Calculations on Ni2CuAl4 (R-3m) with DFT-LDA (remark: doubtful: it includes the strain energy of another functional's geometry) yield a formation energy of -0.5 eV/atom.

With r2SCAN-L, we obtain for silver-site cadmium (Cd_Ag) in Pd2Au5Ag (Pbam) (1 of 4 replaced) (remark: doubtful: it includes the strain energy of another functional's geometry) a ΔE_sub of -0.7 eV.